Computed values

Within PBEsol, monoclinic CoGe (C2/m) (remark: not checked against measurements) is found to have a (ρλ)_xx along a, constant mean free path of 28.1 ×10⁻¹⁶ Ω m², a ρ_yy λ along b in the constant-mean-free-path approximation of 5.97 ×10⁻¹⁶ Ω m², a zz component of resistivity times mean free path, constant-mean-free-path approximation of 18.7 ×10⁻¹⁶ Ω m², an off-diagonal xz component of the product of resistivity and mean free path, constant-λ model of 0.489 ×10⁻¹⁶ Ω m² and a ρλ averaged over directions at constant λ of 11.7 ×10⁻¹⁶ Ω m².